Simulation summary

According to DFT-HSE06, the (010) surface of Sc4HfN5 (Immm) (4.5 Å film) has a work function φ of 2.24 eV. At the rev-vdW-DF2 level, a neutral Sn monovacancy (V_Sn) (site 5 of 5) in rhombohedral Sn5Si2Ge7 (R3m, rhombohedral) (relative to the pure elements, supercell of 42 atoms) (remark: doubtful: it includes the strain energy of another functional's geometry) shows an energy of formation of -0.49 eV. At the MS-B86bl level, L12 Pt3In (Pm-3m, cubic) shows a DOS near EF (about ±0.4 eV) of 0.651 states/eV per atom. At the SevenNet-0 (machine-learned potential) level, hexagonal Sr2LaAg6 (P6/mmm, hexagonal) shows a ΔEf of -0.30 eV atom⁻¹. At the PET-OMAD-S (machine-learned potential) level, tetragonal Y3CuZn2 (P4/mmm, tetragonal) shows a wavenumber of the lowest-lying optical phonon at the Brillouin zone centre (negative if imaginary) of 73.74 cm⁻¹. According to PET-OMat-S (machine-learned potential), Sn substituting for Bi in La3CoBi (I4/mcm) (1 in 6) (remark: doubtful) has a ΔE_sub of 0.18 eV. At the DFT-PBEsol level, a neutral F interstitial (F_i) in trigonal Rb2LiAlH6 (P-3m1, trigonal) (relative to the pure elements, supercell of 60 atoms) shows an energy of formation of -3.17 eV. At the TASK level, orthorhombic SrAg2Si2 (Fmmm, orthorhombic) shows a computed VBM–CBM gap of 0.00 eV. According to r2SCAN+D3(BJ), monoclinic NbSe3 (P21/m, monoclinic) has a ΔEf of -0.76 eV atom⁻¹. According to DFT-PBEsol, a P atom occupying a Se lattice site (P_Se) (site 1 of 4) in monoclinic YSeF (P21/m, monoclinic) (x_P = 12.5%) (remark: doubtful: the moment doesn't fit the electron count, so bands are partly filled on this k-mesh) has a total spin magnetic moment of the cell of 0.600 Bohr magnetons and a maximum site-projected spin moment of 0.282 Bohr magnetons. At the DFT-PBEsol level, tetragonal Sc3Pd2Cu (P4/mmm, tetragonal) shows a ΔEf of -0.69 eV atom⁻¹. At the DFT-HSE06 level, a neutral H interstitial in ZrTa2Ir9 (P4/mmm) (24-atom cell) shows a DOS near EF (about ±0.4 eV) of 0.248 states/eV per atom.